Calculated properties

At the rVV10 level, MoVPt2Se8 (P2) shows a density of states within about 0.4 eV of the Fermi level of 0.408 states/eV per atom, a spin polarisation near the Fermi level of -12.05 % and a largest spin moment on one atom of 0.951 μB.